First-principles data

Task: estimate the DFT-HSE06 result for substitutional C on the N site paired with substitutional Ca on the Ga site in alpha-GaN (remark: C_N–Ca_Ga(+4) may not be converged).
Answer: metastable (4+/3+) CTL above the VBM 0.84 eV and metastable (4+/3+) CTL below the CBM 2.36 eV

Task: estimate the r²SCAN+U result for a (010)-oriented surface of MnO$_{8}$Ta$_{2}$Zn$_{2}$ (space group C2/c, monoclinic) (terminated by 2 O over Zn$_{2}$MnO$_{2}$ (out of Zn$_{2}$MnTa$_{2}$O$_{2}$), 2 Ta (out of Zn$_{2}$MnTa$_{2}$O$_{2}$) and 4 O).
Answer: surface energy per unit area 1.27 J/m²